PbSnS₂ (P2₁/m, monoclinic) / LDA (remark: doubtful: it includes the strain energy of another functional's geometry) / energy relative to the Pmc21 ordering 13.56 meV atom⁻¹
MgZnO2 (Cm) / PBEsol / energy relative to the Pmc21 ordering 1.065 meV atom⁻¹
Cd₂SSe (P3m1, trigonal) / HSE06 (remark: doubtful: it includes the strain energy of another functional's geometry) / energy relative to the Pmc21 ordering 4.106 meV atom⁻¹
Hg2SSe (P3m1) / PBEsol / energy relative to the Pmc21 ordering 4.101 meV atom⁻¹
PtNiSi2 (P21/m), Pm order with 50% unlike pairs / r2SCAN (remark: doubtful: it includes the strain energy of another functional's geometry) / energy relative to the Pmc21 ordering -7.376 meV atom⁻¹
InGaAsP (Cm, monoclinic) / PET-OMat-S (machine-learned potential) / energy relative to the Pmc21 ordering 11.49 meV atom⁻¹